Computed values

When trigonal CsPbBiCl$_{6}$(11$\bar{2}$0) surface in P312, #149 (14.6 Å thick film) is calculated with r²SCAN, the electron affinity (EA) is 3.1 eV.
We ran vdW-DF3-opt2 on the (100) surface of RbBaBr3 in Pmmn (7.3 Å film) and found that its electron affinity (EA) is 2.1 eV.
We ran r²SCAN on the (10-10) surface of Na2ThF6 in P321 (15.6 Å film) and found that its electron affinity (EA) is 1.0 eV.
We ran r²SCAN on orthorhombic Cu$_{2}$HgGeS$_{2}$Te$_{2}$(110) surface in Fmm2, #42 (8.7 Å thick film) (remark: doubtful: the cells may differ in a second way, such as a distortion that only some of them made, so their differences needn't come from the stated change) and found that its electron affinity (EA) is 4.8 eV.
We ran r²SCAN on monoclinic Li$_{3}$AlGa$_{2}$O$_{6}$(010) surface in Cm, #8 (13.8 Å thick film) and found that its electron affinity (EA) is 3.9 eV.
Experiment gives InN (P63mc) an electron affinity of 5.8 eV (approximate). We ran PBEsol on the (10-10) surface of wurtzite InN in P63mc (6.1 Å film) and found that its electron affinity (EA) is 4.6 eV.
When trigonal RbTlZn$_{2}$Sb$_{2}$(11$\bar{2}$0) surface in P$\bar{3}$m1, #164 (4.5 Å thick film) is calculated with LDA, the electron affinity (EA) is 3.0 eV.
We ran r²SCAN+rVV10 on a 2D sheet of monoclinic Pt$_{2}$SSe$_{2}$Te in P2$_{1}$, #4 (2L) (remark: doubtful) and found that its electron affinity (EA) is 4.6 eV.
When orthorhombic KGaH$_{2}$(001) surface in Cmcm, #63 (18.0 Å thick film) is calculated with r²SCAN-L, the electron affinity (EA) is 2.6 eV.
When hexagonal CaHgSn(11$\bar{2}$0) surface in P6$_{3}$mc, #186 (9.6 Å thick film) is calculated with MS-B86bl, the electron affinity (EA) is 3.3 eV.
We ran r²SCAN+rVV10 on alpha-cristobalite germanium dioxide(100) surface in P4$_{1}$2$_{1}$2, #92 (5.0 Å thick film) and found that its electron affinity (EA) is 4.5 eV.
When a (100) slab of tetragonal rubidium calcium chloride (RbCaCl$_{3}$) in P4/mbm, #127 (11.1 Å thick film) is calculated with LDA, the electron affinity (EA) is 2.7 eV.
We ran LDA on a 2D sheet of In$_{3}$Ga$_{3}$STe$_{5}$ (remark: doubtful) and found that its electron affinity (EA) is 4.2 eV.
When α-lead dioxide(010) surface in Pbcn, #60 (8.9 Å thick film) is calculated with HSE06, the electron affinity (EA) is 7.1 eV.
When tetragonal ordered In$_{0.2}$Ga$_{0.8}$Sb(100) surface in I$\bar{4}$, #82 (9.8 Å thick film) is calculated with PBEsol, the electron affinity (EA) is 4.1 eV.
When the (010) surface of MgCd2S3 in Cmc21 (3.5 Å film) is calculated with HSE12s, the electron affinity (EA) is 3.1 eV.
We ran HISS on hexagonal La$_{2}$LuScO$_{6}$(11$\bar{2}$0) surface in P$\bar{6}$m2, #187 (7.5 Å thick film) and found that its electron affinity (EA) is 1.2 eV.
We ran HSE12s on rhombohedral Mg$_{2}$Cd$_{3}$S$_{4}$Se(11$\bar{2}$0) surface in R3m, #160 (6.2 Å thick film) and found that its electron affinity (EA) is 3.4 eV.
When monoclinic In$_{2}$Al$_{3}$PAs$_{4}$(010) surface in Cm, #8 (8.2 Å thick film) is calculated with HSE12, the electron affinity (EA) is 3.8 eV.
We ran PBEsol on a film, in (11$\bar{2}$0) orientation, of RbNaTlBi (around 11 Å in thickness, indices relative to the ordered structure's axes) and found that its electron affinity (EA) is 2.4 eV.
We ran WC on tetragonal Pb$_{4}$SnS$_{5}$(110) surface in I4/m, #87 (13.1 Å thick film) and found that its electron affinity (EA) is 3.3 eV.
We ran WC on cubic KTlCl$_{2}$(110) surface in Fm$\bar{3}$m, #225 (8.0 Å thick film) and found that its electron affinity (EA) is 2.4 eV.
We ran LAK on the (110) surface of KBaSb in F-43m (11.5 Å film) and found that its electron affinity (EA) is 2.2 eV.
When monoclinic Cu$_{2}$HgGeSSe$_{3}$(010) surface in Cm, #8 (4.0 Å thick film) is calculated with HSE12s, the electron affinity (EA) is 4.4 eV.